Ba3CaPd8 (R3m) by r2SCAN meta-GGA => mean Bader charge (Ba) 1.15 e, mean Bader charge (Ca) 1.39 e, mean Bader charge (Pd) -0.61 e
LaZn3As3 (Pnma) by r2SCAN meta-GGA => mean Bader charge (La) 1.70 e, mean Bader charge (Zn) 0.54 e, mean Bader charge (As) -1.11 e
tetragonal calcium silver iron fluoride (CaAgFeF₆) (P4₂nm) by r2SCAN+U => mean Bader charge (Ag) 0.81 e, mean Bader charge (Ca) 1.70 e, mean Bader charge (Fe) 2.15 e, mean Bader charge (F) -0.78 e
orthorhombic Y-Mg-Cu compound Y₅Mg₁₆Cu₅ (Cmcm) by r2SCAN meta-GGA => mean Bader charge (Y) 1.46 e, mean Bader charge (Mg) 0.52 e, mean Bader charge (Cu) -3.12 e
monoclinic Cu-Ag compound Cu₃Ag (P2₁/m) by r2SCAN meta-GGA => mean Bader charge (Cu) 0.03 e, mean Bader charge (Ag) -0.10 e
tetragonal niobium gallium arsenide (Nb₅GaAs₂) (I4/mcm) by r2SCAN meta-GGA => mean Bader charge (Nb) 0.72 e, mean Bader charge (Ga) -0.89 e, mean Bader charge (As) -1.36 e
monoclinic C₅Cl₃N₂S₃ (P2₁/c) by r2SCAN+rVV10 => mean Bader charge (C) 0.29 e, mean Bader charge (N) -1.32 e, mean Bader charge (S) 0.57 e, mean Bader charge (Cl) -0.18 e
Sr4AsI5 (C2/m) by r2SCAN+rVV10 => mean Bader charge (Sr) 1.49 e, mean Bader charge (As) -2.03 e, mean Bader charge (I) -0.79 e
SrRuSb2 (P4/nmm) by r2SCAN+rVV10 => mean Bader charge (Sr) 1.40 e, mean Bader charge (Ru) -0.54 e, mean Bader charge (Sb) -0.43 e
tetragonal magnesium nickel zinc boride (Mg₂Ni₅ZnB₂) (P4/mbm) by r2SCAN meta-GGA => mean Bader charge (Mg) 1.62 e, mean Bader charge (Ni) -0.47 e, mean Bader charge (Zn) 0.01 e, mean Bader charge (B) -0.45 e
triclinic Au-Zn-Al compound Au₅Zn₅Al (P1̄) by r2SCAN meta-GGA => mean Bader charge (Au) -0.77 e, mean Bader charge (Zn) 0.43 e, mean Bader charge (Al) 1.71 e
LiCrUSe4 (Imma) by r2SCAN meta-GGA => mean Bader charge (Li) 0.89 e, mean Bader charge (Cr) 1.28 e, mean Bader charge (U) 1.99 e, mean Bader charge (Se) -1.04 e
monoclinic Ag-Zn-Ga compound Ag₆ZnGa₂ (C2/m) by r2SCAN meta-GGA => mean Bader charge (Ag) -0.13 e, mean Bader charge (Zn) 0.33 e, mean Bader charge (Ga) 0.23 e
monoclinic Pb₄(CO₃)Cl₆·H₂O (P2₁/m) by r2SCAN+rVV10 => mean Bader charge (Pb) 1.42 e, mean Bader charge (H) 0.63 e, mean Bader charge (C) 2.33 e, mean Bader charge (O) -1.27 e, mean Bader charge (Cl) -0.70 e
rhombohedral At₂InTl (R3̄m) by r2SCAN+rVV10 => mean Bader charge (Tl) 0.50 e, mean Bader charge (In) 0.56 e, mean Bader charge (At) -0.53 e
LaRhZnGe2 (I-4m2) by r2SCAN meta-GGA => mean Bader charge (La) 1.52 e, mean Bader charge (Rh) -0.75 e, mean Bader charge (Zn) 0.24 e, mean Bader charge (Ge) -0.50 e
monoclinic C₅H₅CuN₃O₆ (C2/c) by r2SCAN+rVV10 => mean Bader charge (Cu) 1.21 e, mean Bader charge (C) 0.83 e, mean Bader charge (O) -0.89 e, mean Bader charge (N) -0.57 e, mean Bader charge (H) 0.35 e
triclinic C₃₀H₃₂N₄O₂S₂ (P1̄) by r2SCAN+rVV10 => mean Bader charge (C) 0.17 e, mean Bader charge (H) 0.08 e, mean Bader charge (O) -1.16 e, mean Bader charge (N) -1.32 e, mean Bader charge (S) -0.02 e
trigonal potassium platinum fluoride (K₂PtF₆) (P3̄m1) by r2SCAN meta-GGA => mean Bader charge (K) 0.92 e, mean Bader charge (Pt) 2.00 e, mean Bader charge (F) -0.64 e
triclinic C₁₂H₂₂O₄ (P1̄) by r2SCAN+rVV10 => mean Bader charge (C) 0.33 e, mean Bader charge (H) 0.02 e, mean Bader charge (O) -1.12 e
Cs2TlVI6 (C2/m) by r2SCAN+U+rVV10 => mean Bader charge (Cs) 0.85 e, mean Bader charge (Tl) 0.59 e, mean Bader charge (V) 1.45 e, mean Bader charge (I) -0.62 e
monoclinic zinc nickel fluoride (ZnNiF₄) (C2/c) by r2SCAN+U => mean Bader charge (Zn) 1.53 e, mean Bader charge (Ni) 1.51 e, mean Bader charge (F) -0.76 e
trigonal lead manganese iodide (Pb₂MnI₆) (P3̄1m) by r2SCAN+U+rVV10 => mean Bader charge (Pb) 0.99 e, mean Bader charge (Mn) 1.22 e, mean Bader charge (I) -0.53 e
cubic CIn₂OSc₆ (Fm3̄m) by r2SCAN meta-GGA => mean Bader charge (Sc) 1.45 e, mean Bader charge (In) -2.34 e, mean Bader charge (C) -2.43 e, mean Bader charge (O) -1.59 e
trigonal barium copper selenide (BaCu₂Se₂) (P3̄m1) by r2SCAN meta-GGA => mean Bader charge (Ba) 1.33 e, mean Bader charge (Cu) 0.37 e, mean Bader charge (Se) -1.04 e
monoclinic Mg-Au-In compound MgAu₃In₅ (C2/c) by r2SCAN meta-GGA => mean Bader charge (Mg) 1.57 e, mean Bader charge (Au) -1.38 e, mean Bader charge (In) 0.51 e
tetragonal AsBrCl₂Sr₃ (P4/mmm) by r2SCAN+rVV10 => mean Bader charge (Sr) 1.52 e, mean Bader charge (As) -2.02 e, mean Bader charge (Br) -0.83 e, mean Bader charge (Cl) -0.86 e
tetragonal Cl₈ISb (P4₁) by r2SCAN+rVV10 => mean Bader charge (Sb) 2.34 e, mean Bader charge (I) 1.20 e, mean Bader charge (Cl) -0.44 e
tetragonal Zr-Mn-Ir compound Zr₃MnIr₂ (P4/mmm) by r2SCAN meta-GGA => mean Bader charge (Zr) 1.47 e, mean Bader charge (Mn) -0.78 e, mean Bader charge (Ir) -1.81 e
V6O11F (Pm) by r2SCAN+U => mean Bader charge (V) 2.20 e, mean Bader charge (O) -1.13 e, mean Bader charge (F) -0.76 e
tetragonal calcium thallium hydride (CaTlH) (P4/nmm) by r2SCAN meta-GGA => mean Bader charge (Ca) 1.41 e, mean Bader charge (Tl) -0.62 e, mean Bader charge (H) -0.79 e
tetragonal BGeRh₃ (P4/mbm) by r2SCAN meta-GGA => mean Bader charge (Rh) -0.21 e, mean Bader charge (Ge) 0.52 e, mean Bader charge (B) 0.10 e